Calculated properties

Formula	System	Theory	Remark	Switching barrier [meV per formula unit]	Energy of the reversed state relative to the start, with the dopants left in place [meV per formula unit]	Spontaneous polarization (half the charge switched along c) [μC/cm²]
wurtzite Al₀.₇₅Sc₀.₂₅N containing 16.7 at.% lanthanum relative to total cations	(0001) film at 0% biaxial strain, one quasi-random Al28Sc12La8N48 cell, uniform polarization reversal through the layered hexagonal structure	DFT (PBEsol)	not checked against measurements	270.0	-6.5	102.4